Computed values

formula & symmetry & functional & formation energy [eV per atom] & lab value \\
\hline
tetragonal ordered Cd0.2Zn0.8O & #119 & r²SCAN & -1.52 & - \\
CaPbTe2 & P4/mmm & r²SCAN & -1.21 & - \\
Mg2Te3O8 & C2/c & r²SCAN & -1.77 & - \\
hexagonal C6Yb & #194 & r²SCAN & -0.06 & - \\
β′-MoO3 & P21/c & r2SCAN+U & -1.90 & MoO3 (Pnma): formation enthalpy -760 kJ/mol \\
monoclinic Cl6HfHg3Se2 & #14 & r2SCAN+rVV10 & -1.28 & - \\
orthorhombic CaLu2O4 & #63 & r²SCAN & -3.63 & - \\
orthorhombic Br4Cs2Zn & #62 & r²SCAN & -1.69 & - \\
rhombohedral Fe8Mn & #148 & r²SCAN & 0.05 & - \\
monoclinic CaMo5O8 & #14 & r²SCAN & -2.14 & - \\
tetragonal GeSSc2 & #141 & HSE & -1.49 & - \\
monoclinic BaF2MoO5Te & #14 & r²SCAN & -2.43 & - \\
monoclinic C2DyKO6 & #15 & r2SCAN+rVV10 & -2.37 & - \\
tetragonal CaHgO4Zn2 & #121 & r²SCAN & -1.61 & - \\
Hg(OH)F & P212121 & r²SCAN & -1.14 & - \\
TaBO4 & I41/amd & PBE0 & -2.82 & - \\
orthorhombic O14Sr5W3 & #41 & r²SCAN & -2.88 & - \\
cubic AgIn & #221 & r²SCAN & 0.05 & - \\
Y2Zr2N3 & R-3m & r²SCAN & -1.66 & - \\
orthorhombic Be2Te3Zn & #44 & r²SCAN & -0.49 & - \\
monoclinic Cl8Fe2Zn & #12 & r2SCAN+U+rVV10 & -1.09 & - \\
monoclinic LaSc3Te6 & #5 & HSE & -1.47 & - \\
CoBe8 & I4/mmm & r²SCAN & -0.07 & - \\
Heusler MnPd2Sb & #225 & r²SCAN & -0.45 & - \\
rhombohedral MgO12Zr6 & #148 & r2SCAN+rVV10 & -3.57 & - \\
Sc2TeO6 & P321 & HSE & -2.57 & - \\
tetragonal Li2O4PbSr & #121 & rev-vdW-DF2 & -1.92 & - \\
Ba2IrAu & P21/m & r²SCAN & -0.52 & - \\
orthorhombic CdN2Si & #33 & r2SCAN+rVV10 & -0.79 & - \\
P4S5 & P21 & r2SCAN+rVV10 & -0.19 & formation enthalpy -72.8 kcal/mol (298 K) \\
tetragonal AlH4Na & #88 & r²SCAN & -0.21 & formation enthalpy -115.5 kJ/mol (298 K) \\
MnRh4Zn3 & Pmmm & r²SCAN & -0.44 & - \\